DFT results

With r2SCAN+D3(BJ), we obtain for the zinc indium selenide Zn3In2Se6 (P3m1, trigonal) a unit-cell parameter a of 4.027 Å and a lattice constant c of 19.24 Å.

With rMS-RPBEl, we obtain for intermetallic RuCo2Cu (I-4m2, tetragonal) (remark: doubtful: it includes the strain energy of another functional's geometry) a formation enthalpy of 0.18 eV per atom.

Calculations on the (010) surface of HfPdSi (P21/m) (5.8 Å film) with rev-vdW-DF2 (remark: doubtful: it includes the strain energy of another functional's geometry) yield a surface formation energy of 2.50 J/m2.

With r2SCAN, we obtain for Rh substituting for Nb in Nb3Se4 (P63/m) (1 in 12) a density of electronic states g(E) within roughly 0.4 eV on either side of the Fermi level of 0.404 states/eV per atom.

Calculations on a (100) film of BaZnAl3 (about 13 Å thick, with Cd for the outermost Zn) with vdW-DF3-opt1 yield a work function of 3.72 eV.

With MS1, we obtain for ordered Hg0.5Zn0.5S(100) (Pmn21, orthorhombic) (9.8 Å film) an electron affinity χ of 4.33 eV.

Calculations on a (010) film of HgGa2Se2 (about 9 Å thick ({11-20} on the underlying hexagonal axes), with Te for the outermost Se) with LDA yield an electron affinity χ of 4.42 eV.

Calculations on a neutral Si-on-Ge antisite in GeSi8C (Cm) (60-atom cell) with PBE0-1/3 yield a calculated maximum bandgap in the neighbourhood of the Fermi energy of 1.422 eV and a calculated energy gap between occupied and unoccupied states of 1.422 eV.